Computed values

magnesium tin selenide (MgSn2Se3) (C2/m) (ordered, space group Immm) was studied in MACE-MPA-0 (machine-learned potential), where its cell volume per atom equals 25.8 Å^3/atom.
Within SevenNet-0 (machine-learned potential), Ag2MgBaP2O8 (P-3) (remark: without LO-TO splitting) is found to have an ω_max(Γ) of 1059 cm-1.
Within PET-MAD-S 1.6 (machine-learned potential), Ba3SiBr2 (Immm) is found to have a formation energy from the elements of -1.62 eV/atom.
Within LDA+U, double perovskite WCdBa2O6 is found to have a computed VBM–CBM gap of 2.98 eV.
Zn3Pb3S2Te4 (P4mm) (lattice fixed to that of Pb3Cd3S2Te4) was studied in r2SCAN, where its average DOS within approximately ±0.4 eV of the Fermi level equals 0.268 states/eV per atom.
indium nickel gallium fluoride (InNiGaF6) (P312) was studied in r2SCAN+rVV10, where its hole effective mass (harmonic mean over directions) equals 1.432 m₀ and its largest single-site spin moment (m_max) equals 1.752 μB.
Within LDA, CuGa2Te4 (P-42m) is found to have a reflectance at 589 nm of 31.79 %, a n at 589 nm of 3.304, an extinction coefficient at 589 nm of 0.922, a n at 193 nm of 1.468 and an extinction coefficient at 193 nm of 2.173.
manganese mercury selenide (MnHg3Se4) (P-43m) was studied in PBEsol, where its formation energy from the elements equals -0.21 eV/atom.
Within LDA, Rb3SbSeTe3 (R3m) is found to have a hole effective mass (harmonic mean over directions) of 0.950 m₀.
Within HSE03, tungsten cobalt platinum silicide (W2CoPtSi2) (R-3m) is found to have an average DOS within approximately ±0.2 eV of the Fermi level of 0.617 states/eV per atom.
Ti4AlC2S (P-6m2) was studied in PET-OMAD-S (machine-learned potential) (remark: without LO-TO splitting), where its ω_max(Γ) equals 640 cm-1.
Si3GeC4 (Amm2) (under 6 GPa) was studied in MACE-MPA-0 (machine-learned potential), where its cell volume per atom equals 11.2 Å^3/atom.